| crystal | space group | case | method | relative Sb-p weight at the conduction band edge of the isolated layer [%] |
|---|---|---|---|---|
| SbAsO3 | P21/c | orbitals: As O Sb | r2SCAN+D4 | 48 |